DFT results

DFT-r2SCAN predicts that Ti8C4N (R-3m) has an electrons per atom (filled shells, Ti 3d) of 2.8, a band centre from the Fermi level (filled shells, Ti 3d) of -2.43 eV, an electrons per atom (filled shells, C 2p) of 3.4, a band centre from the Fermi level (filled shells, C 2p) of -3.56 eV, an electrons per atom (filled shells, N 2p) of 4.2 and a band centre from the Fermi level (filled shells, N 2p) of -4.83 eV. r2SCAN+rVV10 predicts that Rb3La2PaSe6 (C2/m) has a states at the Fermi level per eV per atom of its element (La 5d) of 0.80, a states at the Fermi level per eV per atom of its element (La 4f) of 0.085, a states at the Fermi level per eV per atom of its element (Pa 6d) of 0.52, a states at the Fermi level per eV per atom of its element (Pa 5f) of 2.79 and a states at the Fermi level per eV per atom of its element (Se 4p) of 0.057.